Calculated properties

MgAl2O4 spinel (space group Fd-3m), interstitial W, in the growth that favours it most, with chemical potentials relative to the elements of 0 eV for W; r²SCAN with HSE06 band edges (remark: a lower state may be missing; the guest may have taken a host atom's site; an unsure finite-size correction; not checked against measurements); defect formation energy ΔH$_D$,q (q = +6, E$_F$ = E$_V$) -8.47 eV; defect formation energy ΔH$_D$,q (q = +5, E$_F$ = E$_V$) -7.55 eV
MgZn7Se8 (space group F-43m), Au on Zn's site, an ordered alloy, on the 4b site with 4 Se neighbours at a mean 2.47 Å, in the growth that favours it most, with chemical potentials relative to the elements of -0.23 eV for Au and -1.67 eV for Zn; r²SCAN with HSE06 band edges (remark: not checked against measurements); defect formation energy ΔH$_D$,q (q = -1, E$_F$ = E$_V$) 2.22 eV; defect formation energy E^f for a mid-gap Fermi level 0.97 eV